Task: estimate the PBEsol result for the band of the rock of CH3 bonded to N (mixed with the rock of CH3 bonded to C; the higher in wavenumber of 2 such; one mode per cell) at the reacting site after the step Si-H* + Hf(NEtMe)4 → Si-NEtMe* + HfH(NEtMe)3 on H-terminated Si(100)-(2×1) (one H per dimer atom) (cell covering 1.2 square nanometres) (remark: the product may have lower forms).
Answer: harmonic wavenumber 1194 cm-1